DFT results

[LAK] (1 1 0) BiAuCa2 surface in Fm-3m, cubic, 10.6 Å thick (remark: doubtful: it includes the strain energy of another functional's geometry): surface energy = 0.45 J/m²
[TM] (10-10) Ag3Au2Y3 surface in P-62m, hexagonal, 12.8 Å thick (remark: doubtful: it includes the strain energy of another functional's geometry): surface energy = 1.59 J/m²
[LDA] (11-20) Al2Nb3ZrC2 surface in P3m1, trigonal, 7.8 Å thick (remark: doubtful: it includes the strain energy of another functional's geometry): surface energy = 2.73 J/m²
[GGA-PBEsol] Hf2Si in I4/mcm, (100) surface, 6.5 Å film: surface energy = 2.82 J/m²
[Buckingham (force field)] TiO2-II in Pbcn, (110) surface, 7.0 Å film: surface energy = 1.79 J/m² [observed: TiO2 (rutile, P42/mnm): mean surface energy = 2.2 J/m² (calorimetry)]
[r²SCAN] (1 1 0) IrRu2Sc3 surface in P4/mmm, tetragonal, 9.0 Å thick: surface energy = 2.10 J/m²
[GGA-PBEsol] MgZrAl in P-62m, (10-10) surface, 20.4 Å film: surface energy = 1.61 J/m²
[HSE] (0 0 1) Mo4W2Ta2Ti surface in C2/m, monoclinic, 13.4 Å thick (remark: doubtful: it includes the strain energy of another functional's geometry): surface energy = 3.04 J/m²
[r²SCAN] (0 0 1) AuPd2La surface in Pmma, orthorhombic, 6.8 Å thick: surface energy = 1.05 J/m²
[WC] (0 0 1) Ag2Pd surface in I4/mmm, tetragonal, 11.8 Å thick: surface energy = 1.28 J/m²
[GGA-PBEsol] LiLuS2 in I41/amd, (101) surface, 9.5 Å film: surface energy = 0.58 J/m²
[HISS] (1 0 1) Ti2Ge surface in I4/mcm, tetragonal, 11.7 Å thick (remark: doubtful: it includes the strain energy of another functional's geometry): surface energy = 2.07 J/m²
[GGA-PBEsol] (11-20) PdSrTe surface in P-6m2, hexagonal, 4.6 Å thick: surface energy = 0.72 J/m²
[GGA-PBEsol] (0 1 0) CuLaBaS3 surface in P2_1/m, monoclinic, 4.1 Å thick: surface energy = 0.62 J/m²
[HSE] TiBi4 in C2/c, (001) surface, 4.5 Å film (remark: doubtful: it includes the strain energy of another functional's geometry): surface energy = 0.43 J/m²
[HSE] (1 0 0) Sc2Ca2Sb2P surface in I4/mmm, tetragonal, 4.8 Å thick (remark: doubtful: it includes the strain energy of another functional's geometry): surface energy = 0.61 J/m²